Computed values

compound & space group & case & measured & functional & remark & result \\
\hline
Pt$_{7}$RhZr$_{2}$ & Cmmm, orthorhombic & - & - & r²SCAN & - & net spin moment 0.00 μ_B/atom \\
Ru$_{2}$Si$_{3}$ & Pca2$_{1}$, orthorhombic & - & Ru2Si3 (orthorhombic, Pbcn): band gap = 0.7 eV (bulk sample, from intrinsic conduction, high-temperature resistivity) & HSE & - & theoretical E$_{g}$ 1.08 eV \\
Hf$_{2}$Ir$_{2}$Rh$_{5}$Sb$_{7}$Ta$_{4}$ & P1, triclinic & He$_\text{i}$ defect & - & r²SCAN & - & change in the cell's net magnetic moment due to a single helium interstitial 0.00 μB \\
MgNd$_{2}$O$_{2}$Sb$_{2}$Zn & P$\bar{4}$m2, tetragonal & - & - & HSE & 4f levels left out & theoretical E$_{g}$ 1.15 eV \\
Zn2Ni(BF4)2F6 & R-3 & - & - & r²SCAN+rVV10 & - & density ρ 3.80 g/cm^3; signed distance to the hull of all other phases (positive above) 9 meV/atom; E$_{coh}$ per atom 4.33 eV atom⁻¹ \\
NaTi2O3 & P-3m1 & (01-11) surface & - & r²SCAN & - & electron work function 2.13 eV \\
B$_{10}$Mo$_{7}$Nb$_{2}$Ru & P1, triclinic & - & - & r²SCAN & - & K$_{0}$ 307 GPa \\
Li2Mg5N4 & I-42m & - & - & r²SCAN & - & formation energy per atom -0.78 eV atom⁻¹ \\
As$_{2}$CuGa$_{3}$Se$_{2}$ & P$\bar{4}$m2, tetragonal & - & - & the study of doping limits (r²SCAN, against HSE06's band edges) & - & n-type doping limit below the CBM 0.07 eV; p-type doping limit relative to the valence band maximum -0.11 eV \\
Al$_{3}$CuLa & C2/m, monoclinic & - & - & r²SCAN & - & V/N 19.7 Å3/atom \\
Ba$_{4}$F$_{2}$Hf$_{3}$O$_{9}$ & P4/nmm, tetragonal & - & - & r²SCAN+rVV10 & or more & effective electron mass m$_{n}$* in the direction of largest mass 50 m_0; highest hole effective mass in any crystal direction 50 m_0 \\
Cu$_{2}$O$_{4}$Pb & I4$_{1}$/a, tetragonal & (211) facet & - & r²SCAN+U+rVV10 & may be polar & surface formation energy 1.35 J m⁻² \\